Calculated properties

According to GGA-PBEsol, diffusion of the pair of substitutional P and a vacancy on Al sites along the Σ5 (310)[001] symmetric tilt grain boundary in L12 Al3Sc (remark: not checked against measurements) has an Em along [001] of 1.80 eV, an Em along [1-30] of 1.82 eV, a migration barrier along the easiest direction, referenced to bulk of 0.66 eV and a migration barrier in the easiest direction minus the bulk's, plus the segregation energy of -1.30 eV.
At the r²SCAN level, Pd diffusion by exchange with a vacancy in NiSi2 (Fm-3m) (on the Si sublattice, in a pair with one Si vacancy) (remark: not checked against measurements; a lower, disordered structure isn't counted; activation energies built on it missed their lab check) shows an Em (3D) of 1.78 eV and a peak energy of the highest impurity–vacancy exchange step, measured from the most strongly bound impurity–vacancy pair of 1.78 eV.
At the PBEsol on r2SCAN geometries level, Na diffusion by exchange with a vacancy in IrAl (Pm-3m) (on the Ir sublattice, in a pair with one Ir vacancy) (remark: not checked against measurements; an upper bound; activation energies built on it missed their lab check) shows an Em (3D) of 4.88 eV and a peak energy of the highest impurity–vacancy exchange step, measured from the most strongly bound impurity–vacancy pair of 1.86 eV.
At the PBEsol on r2SCAN geometries level, Ir diffusion by exchange with a vacancy in TiN (Fm-3m) (on the N sublattice, in a pair with one N vacancy) (remark: not checked against measurements; activation energies built on it missed their lab check) shows an Em (3D) of 3.12 eV and a peak energy of the highest impurity–vacancy exchange step, measured from the most strongly bound impurity–vacancy pair of 1.19 eV.
According to PBEsol on r2SCAN geometries, Co diffusion by exchange with a vacancy in Mo3Al (Pm-3n) (on the Mo sublattice, in a pair with one Mo vacancy) (remark: not checked against measurements; an upper bound; activation energies built on it missed their lab check) has an Em along [001] of 2.95 eV, an upper limit on the migration energy for diffusion in all three dimensions of 3.09 eV and a peak energy of the highest impurity–vacancy exchange step, measured from the most strongly bound impurity–vacancy pair of 2.30 eV.
At the RPBE on r2SCAN geometries level, interstitial Ag diffusion in Ta5N6 (P6_3/mcm) (remark: not checked against measurements; a lower path may be missing; may be a little too low, as the path may rely on the cell's periodic images) shows an in-plane migration barrier, (001) plane of 3.57 eV, an upper limit on the migration energy for diffusion in all three dimensions of 6.08 eV and a solution energy at the highest saddle point, relative to bulk Ag of 8.32 eV.
At the r²SCAN level, diffusion of the interstitial C along the coincidence interface of C54 TiSi2(001) with N-terminated wurtzite AlN(000-1) (supercell of 4:9 surface unit cells, 0.1° in-plane rotation, 2.5% and 1.9% strain applied to AlN, indexed with a < b < c) (remark: this method missed its lab check; an idealized interface) shows an Em along [110] of 2.05 eV, an in-plane migration barrier perpendicular to [110] of 2.16 eV, a migration barrier along the easiest direction, referenced to bulk of 1.07 eV and a migration barrier in the easiest direction minus the bulk's, plus the segregation energy of -1.29 eV.
According to PBEsol on r2SCAN geometries, Re diffusion by exchange with a vacancy in MoSi2 (I4/mmm) (on the Mo sublattice, in a pair with one Mo vacancy) (remark: not checked against measurements; a structure wasn't relaxed in its final electronic state; an upper bound; activation energies built on it missed their lab check) has an in-plane migration barrier, (001) plane of 6.41 eV, an upper limit on the migration energy for diffusion in all three dimensions of 9.10 eV and a peak energy of the highest impurity–vacancy exchange step, measured from the most strongly bound impurity–vacancy pair of 6.41 eV.
According to r²SCAN, Li migration by the vacancy mechanism in NbSi2 (P6222) (on Si's site, paired with a vacancy of Si) (remark: not checked against measurements; activation energies built on it missed their lab check) has an Em along [001] of 0.85 eV, an upper limit on the migration energy for diffusion in all three dimensions of 1.47 eV and a peak energy of the highest impurity–vacancy exchange step, measured from the most strongly bound impurity–vacancy pair of 0.19 eV.
According to optB86b-vdW on r2SCAN geometries, Rh migration by the interstitial mechanism in TiAlN2 (I41/amd) (an ordered alloy) (remark: not checked against measurements) has an Em along [100] of 1.76 eV, an Em (3D) of 1.93 eV and a solution energy at the highest saddle point, relative to bulk Rh of 9.87 eV.
At the RPBE on r2SCAN geometries level, Be diffusion by exchange with a vacancy in Ti2CN (I4_1/amd) (ordered-alloy cell, substitutional defect at Ti as a complex with a Ti monovacancy) (remark: not checked against measurements; activation energies built on it missed their lab check) shows an Em (3D) of 3.19 eV and a peak energy of the highest impurity–vacancy exchange step, measured from the most strongly bound impurity–vacancy pair of 3.19 eV.
According to optB86b-vdW on r2SCAN geometries, interstitial Mo diffusion in Pd2Si (P-62m) (remark: not checked against measurements; a lower, disordered structure isn't counted; the whole cell distorts, so it may depend on the cell's size) has an in-plane migration barrier, (001) plane of 1.93 eV and a solution energy at the highest saddle point, relative to bulk Mo of 4.20 eV.